Calculated properties

compound & case & theory & remark & lg(A/s⁻¹) for the forward reaction of the adsorbed reactant, T = 250 °C & log10 of the first-order rate constant for reaction of the adsorbed species, in s⁻¹, at 250 °C \\
\hline
amorphous SiO$_2$ with 4.1 OH/nm² & reaction O-[C4H12NSi]* + AlMe2(OiPr) → O-AlMe(OiPr)* + [C4H12NSi]Me (AlMe2(OiPr) = isopropoxodimethylaluminium) at a full inhibitor layer of bis(dimethylamino)dimethylsilane (bound by SiMe2(NMe2)2 + H* → SiC4H12N* + C2H7N; 2.1 per nm²), less one molecule per cell,, 10 Pa gas pressure, 1.45 nm² cell & transition-state theory on r2SCAN+rVV10 & not checked against measurements; one patch of a glass that a learned potential made; the reference layer relaxed to a lower form; the slab has a lower form; with estimated vibrations & 13.1 & -9.4 \\